Simulation summary

With r2SCAN+rVV10, we obtain for Ba11P10 (space group I4/mmm, #139) an average partial charge on barium by Bader partitioning of 1.27 e and an average partial charge on phosphorus by Bader partitioning of -1.39 e.
Calculations on half-Heusler TiPdSn (space group F-43m) with r2SCAN yield a cell volume per atom of 19.6 Å³/atom.
Calculations on Eu3GaO6 (space group Cmc2_1, #36) with r2SCAN yield a G of 58.2 GPa, an E of 153 GPa, a lateral contraction ratio ν of 0.31, a density ρ of 7.33 g/cm³, an incompressibility K of 132 GPa and a universal anisotropy index (5G_V/GR + KV/KR − 6) of 0.28.
Calculations on Al2Si2O7 (space group C2/c, #15) with r2SCAN yield a b-axis hole effective mass of 2.6 m_0, a valence-band hole effective mass at an angle of 28° to c of 4.8 m_0 and a m* of holes at 28° from the normal to (100) of 8.2 m_0.